Calculated properties

| formula | symmetry | case | method | remark | result |
|---|---|---|---|---|---|
| triclinic Hf2Ti2N3 | P-1 | neutral titanium self-interstitial, 35-atom cell, from the pure elements | DFT-HSE06 | doubtful: it includes the strain energy of another functional's geometry | formation energy E_f 6.33 eV |
| hexagonal Cu6ZnAl | P-6m2 | neutral antisite zinc on the copper sublattice (site 2 of 2), 24-atom cell, from the pure elements | DFT-PBEsol | - | formation energy E_f 0.06 eV |
| tetragonal Cs2GeCl4Br2 | I4/mmm | - | DFT-PBEsol | - | GH 6.55 GPa; Young's modulus E in the Hill approximation 16.63 GPa; c11 22.75 GPa; c12 6.00 GPa; c13 8.69 GPa |
| cubic V4Co3Os | Im-3m | - | DFT-HSE06 | - | net spin moment 0.86 μB/atom |